Calculated properties

Hf₃Mo₃C₂N₄ (space group P3̄m1) by r2SCAN+D3(BJ)-ATM => density of states within about 0.4 eV of the Fermi energy 0.417 states/eV per atom
baddeleyite-type TiO2 (space group P21/c) by GLLB-SC (remark: doubtful) => effective mass of electrons 2.32 m0 [experiment: TiO2 (anatase, I41/amd): electron mass 1 m_e (single crystal)]
Fe₃Co₂Mn (space group P3̄m1) by PET-OMat-S (machine-learned potential) => volume 11 Å^3/atom
Zn₂In₂O₅ (space group P6₃/mmc), under biaxial strain of +1% in the (0001) plane by MACE-MPA-0 (machine-learned potential) => ΔE vs. the undeformed cell 2.289 meV per atom, mean in-plane stress (negative in compression) 2.652 GPa
Pb₂SeTe (space group R3̄m) by PET-MAD-S 1.6 (machine-learned potential) => volume 32 Å^3/atom
HfTi₃O₈ (space group I4̄2m) by GLLB-SC (remark: doubtful) => effective mass of electrons 1.75 m0
BaSrBi (space group I4/mmm), under biaxial strain of +1% in the (001) plane by SevenNet-0 (machine-learned potential) => volume 44 Å^3/atom
ZnSnN₂ (space group Pm) by r²SCAN => computed energy band gap 0.0 eV